First-principles data

At the r2SCAN meta-GGA level, Al<sub>12</sub>CaIr<sub>6</sub> in #166 shows a bare intraband plasma frequency ħω_p of 3.55 eV, a smallest eigenvalue of the unscreened plasma frequency tensor of 3.32 eV, a ħω of the lowest plasmon of 18.63 eV, a solar absorptance of an opaque sample of 48 %, a luminous transmittance T<sub>lum</sub> for a 10 nm thin film of 34 % and a width of the photon-energy range with hyperbolic dispersion of 0.00 eV.
According to r2SCAN meta-GGA, HfMgZr<sub>2</sub> in #160 has a bare intraband plasma frequency ħω_p of 3.97 eV, a smallest eigenvalue of the unscreened plasma frequency tensor of 2.41 eV, a ħω of the lowest plasmon of 15.04 eV, a LSPR quality factor −ε′/ε″ (λ = 633 nm) of 0.34, a solar absorptance of an opaque sample of 36 % and a luminous transmittance T<sub>lum</sub> for a 10 nm thin film of 26 %.
At the r2SCAN meta-GGA level, AgScZn<sub>4</sub> in #191 shows a bare intraband plasma frequency ħω_p of 5.17 eV, a smallest eigenvalue of the unscreened plasma frequency tensor of 4.90 eV, a ħω of the lowest plasmon of 3.69 eV, a photon-energy span of the clear window above the plasmon of 0.00 eV, a LSPR quality factor −ε′/ε″ (λ = 633 nm) of 0.52 and a solar absorptance of an opaque sample of 34 %.
According to r2SCAN meta-GGA, AuLa<sub>4</sub>Rh<sub>3</sub> in #25 has a bare intraband plasma frequency ħω_p of 3.77 eV, a smallest eigenvalue of the unscreened plasma frequency tensor of 3.32 eV, a ħω of the lowest plasmon of 11.03 eV, a solar absorptance of an opaque sample of 43 %, a luminous transmittance T<sub>lum</sub> for a 10 nm thin film of 21 % and a width of the photon-energy range with hyperbolic dispersion of 0.00 eV.
At the r2SCAN meta-GGA level, Ba2TlIn in Amm2 shows a bare intraband plasma frequency ħω_p of 2.03 eV, a smallest eigenvalue of the unscreened plasma frequency tensor of 1.97 eV, a ħω of the lowest plasmon of 9.37 eV, a solar absorptance of an opaque sample of 43 %, a luminous transmittance T<sub>lum</sub> for a 10 nm thin film of 23 % and a width of the photon-energy range with hyperbolic dispersion of 0.00 eV.
According to r2SCAN meta-GGA, Au<sub>2</sub>FeZr<sub>6</sub> in #189 has a bare intraband plasma frequency ħω_p of 3.24 eV, a smallest eigenvalue of the unscreened plasma frequency tensor of 2.44 eV, a ħω of the lowest plasmon of 14.96 eV, a LSPR quality factor −ε′/ε″ (λ = 633 nm) of 0.14, a solar absorptance of an opaque sample of 38 % and a luminous transmittance T<sub>lum</sub> for a 10 nm thin film of 24 %.
According to r2SCAN meta-GGA, ordered CaPt<sub>2</sub>Ge<sub>0.5</sub>Si<sub>1.5</sub> in #115 has a bare intraband plasma frequency ħω_p of 4.93 eV, a smallest eigenvalue of the unscreened plasma frequency tensor of 2.14 eV, a ħω of the lowest plasmon of 17.89 eV, a LSPR quality factor −ε′/ε″ (λ = 633 nm) of 0.90, a solar absorptance of an opaque sample of 34 % and a luminous transmittance T<sub>lum</sub> for a 10 nm thin film of 37 %.
At the r2SCAN meta-GGA level, Y4GeSe3 in I4/mmm shows a bare intraband plasma frequency ħω_p of 4.43 eV, a smallest eigenvalue of the unscreened plasma frequency tensor of 3.88 eV, a ħω of the lowest plasmon of 16.61 eV, a solar absorptance of an opaque sample of 56 %, a luminous transmittance T<sub>lum</sub> for a 10 nm thin film of 54 % and a width of the photon-energy range with hyperbolic dispersion of 0.00 eV.